Simulation summary

At the HSE level, BeZn2Te3 in P3m1 shows a volume per atom of 26.7 Å^3/atom.

According to GGA-PBEsol, In4AsPBi2 in I-4 (+1.5% equibiaxial strain in (001)) has a volume per atom of 32.2 Å^3/atom.

According to Stillinger-Weber (force field), Cd2HgZn2S5 in R3m has a volume per atom of 22.7 Å^3/atom.

At the r2SCAN+D3(BJ)-ATM level, K2CdSnS4 in I-4 shows a volume per atom of 28.1 Å^3/atom.

At the MS1 level, Co2SbAsS2 in P21 (uniaxial [001] strain of +3%) shows a volume per atom of 15.8 Å^3/atom.

According to vdW-DF3-opt1, Kr in P63/mmc (pressurized to 2 GPa) has a volume per atom of 34.3 Å^3/atom.

At the r2SCAN+rVV10 level, Na3H2At in I4/mmm (-2% equibiaxial strain in (001)) shows a volume per atom of 20.0 Å^3/atom.

At the GGA-PBEsol level, RhAl3S6 in R-3 (uniaxial [0001] strain of +1.6%) shows a volume per atom of 17.4 Å^3/atom.

At the r2SCAN+rVV10 level, FrCs4HBr4 in I4/m (+3% uniaxial strain along [100]) shows a volume per atom of 45.7 Å^3/atom.

At the vdW-DF2 level, CsNCO in R3m shows a volume per atom of 27.6 Å^3/atom.

According to MACE-MPA-0 (machine-learned potential), MnFe2Al3 in Cmmm has a volume per atom of 15.1 Å^3/atom.

According to r²SCAN, LuTi2Al4 in I4/mmm has a volume per atom of 17.8 Å^3/atom.

According to MACE-MPA-0 (machine-learned potential), Ca2Ti2SnO8 in C2/m has a volume per atom of 13.3 Å^3/atom.

At the r2SCAN+SOC level, IrNiCu in I4mm (pressurized to 5 GPa) shows a volume per atom of 12.0 Å^3/atom.

At the SCAN level, wurtsalt ZnZrN2 (+3% equibiaxial strain in (0001)) shows a volume per atom of 12.8 Å^3/atom.

At the GGA-PBEsol level, Co3Si in P63/mmc (uniaxial [0001] strain of +2.4%) shows a volume per atom of 10.2 Å^3/atom.

At the HSE level, FeIr7 in Fm-3m (remark: not the ground state) shows a volume per atom of 13.9 Å^3/atom.

According to r²SCAN, SrLaNS in R3m has a volume per atom of 22.5 Å^3/atom.

According to r²SCAN, SrLaAg2Ge2 in P-3m1 has a volume per atom of 25.0 Å^3/atom.

According to r²SCAN, LaCu2Ag3 in P6/mmm has a volume per atom of 19.0 Å^3/atom.

According to r2SCAN+D3(BJ), Hf2TiS6 in P-3m1 (-1% equibiaxial strain in (0001)) has a volume per atom of 21.0 Å^3/atom.

At the PET-OMat-S (machine-learned potential) level, MoSnPb in Ima2 shows a volume per atom of 22.2 Å^3/atom.

At the DFT-LDA level, CsRbK2ZnP2 in R3m shows a volume per atom of 34.8 Å^3/atom.

According to GGA-PBEsol, Ba4SnGe3O12 in P1 has a volume per atom of 17.0 Å^3/atom.